DFT results

Crystal  Symmetry  Case  Functional  Remark  Isotropic HFCC of ²⁹Si [MHz]  Anisotropic ²⁹Si hyperfine constant b (A∥ = a + 2b) [MHz]
4H-silicon carbide  -  Ti_Si–C_Si complex, 4H polytype, charge -1, spin 1/2, on the quasi-cubic site of Si and the quasi-cubic site of Si, about C1 symmetry, nucleus: Si with 4 C at 1.83 to 1.90 Å, 3.03 Å from the atom with the most spin  HSE  the isotropic part lacks core polarization  -41.6  -0.92
zircon-type hafnium silicate  -  Cu_Hf, charge -1, spin 1, about C2v symmetry, nucleus: Si with 4 O at 1.63 Å, 3.39 Å from the atom with the most spin, mean of 2 alike  DD-PBE0 on HSE06 geometries  the isotropic part lacks core polarization  -1.84  -0.85
α-quartz SiO2  P3221  S on O's site next to interstitial Cu, charge 0, spin 1/2, about C1 symmetry, nucleus: Si with 3 O at 1.63 to 1.66 Å, 1 Cu at 2.26 Å and 1 S at 2.42 Å, 2.26 Å from the atom with the most spin  DD-PBE0 on HSE06 geometries  this charge is never the stable one; the isotropic part lacks core polarization  -468  -25.8
diamond cubic silicon  -  Be_Si, charge -1, spin 1/2, about Cs symmetry, nucleus: Si with 1 Be at 2.21 Å and 3 Si at 2.35 to 2.38 Å, 3.64 Å from the atom with the most spin, mean of 2 alike  r2SCAN on HSE06 geometries  probably depends on the cell's size; the isotropic part lacks core polarization  -10.8  -3.46
zinc-blende Si0.5Ge0.5  F-43m  Au_Si, an ordered alloy, charge +1, spin 1, about C1 symmetry, nucleus: Si with 4 Ge at 2.38 to 2.40 Å, 3.99 Å from the atom with the most spin  DD-PBE0 on HSE06 geometries  the ground state is unsure; the isotropic part lacks core polarization  -4.42  -2.21
Si2N2O (disilicon dinitride oxide)  Cmc21  vanadium-on-silicon substitution, charge -1, spin 1, about C1 symmetry, nucleus: Si with 1 O at 1.63 Å and 3 N at 1.67 to 1.74 Å, 3.02 Å from the atom with the most spin  HSE  the isotropic part lacks core polarization  -11.6  -0.92
β-Si3N4  P63/m  Si on N's site next to Si on N's site, charge -1, spin 1/2, on the N site with 3 Si at a mean 1.73 Å and the N site with 3 Si at a mean 1.73 Å, about C1 symmetry, nucleus: Si with 4 Si at 2.17 to 2.25 Å, part of the defect, 3.31 Å from the atom with the most spin  HSE  this charge is never the stable one; the isotropic part lacks core polarization  3.54  -0.34
theta-alumina  -  V_O–Si_Al complex, charge 0, spin 1/2, on the Al site with 4 O at a mean 1.77 Å and the O site with 3 Al at a mean 1.79 Å, about C1 symmetry, nucleus: Si with 3 O at 1.70 to 1.75 Å and 1 Al at 2.45 Å, part of the defect, 3.27 Å from the atom with the most spin  r2SCAN on HSE06 geometries  the isotropic part lacks core polarization  -376  -24.0